crystal; symmetry; functional; remark; magnetic moment [Bohr magnetons per atom]
Sr₂CoH₅; I4mm, No. 107; r²SCAN+rVV10; -; 0.00
LaGaN₂; I4̄2d, No. 122; r²SCANh; -; 0.00
Ho₃ScS₆; R3̄, No. 148; r²SCAN+rVV10; 4f moments left out; 0.00
CuZnMn₃O₈; Cm, No. 8; PBE; -; 0.00
KAg₂TaS₄; I4̄2m, No. 121; r2SCAN; -; 0.00
GdRh₂GeSi; I4mm, No. 107; PBE; -; 0.00
CsCuWSe₄; Pma2, No. 28; r²SCAN+rVV10; -; 0.00
Cs₂NaYBr₆; I4/m, No. 87; r²SCAN+rVV10; -; 0.00